* BaLaZnTaO6 [No. 7]: DFT-HSE06 heat of formation -2.90 eV/atom
* LaReB4 [No. 55], (100) facet: r2SCAN+rVV10 E_surf 2.41 J m-2